* tetragonal Cu<sub>3</sub>Ir<sub>3</sub>V<sub>2</sub> (P-4m2, #115): GGA-PBEsol formation energy -0.12 eV per atom
* tetragonal Zr<sub>4</sub>TiO<sub>10</sub> (I4/mmm, #139): GGA-PBEsol formation energy -3.38 eV per atom